DFT results

Sr6Au5 [Immm] by r2SCAN → width of the hyperbolic region 0.00 eV, mean ε2 over 800–2500 nm (interband only, no Drude term) 27
HfTi2Ni2 [P4/mbm] by r2SCAN → width of the hyperbolic region 0.00 eV, mean ε2 over 800–2500 nm (interband only, no Drude term) 56
Hf2TiAu [P4/mmm] by r2SCAN → width of the hyperbolic region 0.00 eV, mean ε2 over 800–2500 nm (interband only, no Drude term) 40
La3P2S [P-3m1] by r²SCAN+rVV10 → width of the hyperbolic region 0.00 eV, mean ε2 over 800–2500 nm (interband only, no Drude term) 0.48
Pt2In2Ga [Immm] by r2SCAN → width of the hyperbolic region 0.00 eV, mean ε2 over 800–2500 nm (interband only, no Drude term) 17
Y2Au8Ga [Immm] by r2SCAN → width of the hyperbolic region 0.00 eV, mean ε2 over 800–2500 nm (interband only, no Drude term) 39
Mo4Co3 [P6/mmm] by r2SCAN → width of the hyperbolic region 0.00 eV, mean ε2 over 800–2500 nm (interband only, no Drude term) 81
Ca5ScAu6 [Cmmm] by r2SCAN → width of the hyperbolic region 0.00 eV, mean ε2 over 800–2500 nm (interband only, no Drude term) 20
Ca2Cu4In3 [Cmce] by r2SCAN → width of the hyperbolic region 0.00 eV, mean ε2 over 800–2500 nm (interband only, no Drude term) 44
LaMgAu2Zn [I-4m2] by r2SCAN → width of the hyperbolic region 0.00 eV, mean ε2 over 800–2500 nm (interband only, no Drude term) 37
AcRh3Sn2 [P6/mmm] by r2SCAN → width of the hyperbolic region 0.00 eV, mean ε2 over 800–2500 nm (interband only, no Drude term) 30
BaPd3Si2 [P6/mmm] by r2SCAN → width of the hyperbolic region 0.00 eV, mean ε2 over 800–2500 nm (interband only, no Drude term) 29
LiTiTe2 [P-3m1] by r2SCAN → width of the hyperbolic region 0.35 eV, mean ε2 over 800–2500 nm (interband only, no Drude term) 9.6
Mg2Ni5GeB2 [P4/mbm] by r2SCAN → width of the hyperbolic region 0.00 eV, mean ε2 over 800–2500 nm (interband only, no Drude term) 35
Y5Pd2Sn [I4/mcm] by r2SCAN → width of the hyperbolic region 0.00 eV, mean ε2 over 800–2500 nm (interband only, no Drude term) 36
V2PtN [R-3m] by r2SCAN → width of the hyperbolic region 0.00 eV, mean ε2 over 800–2500 nm (interband only, no Drude term) 45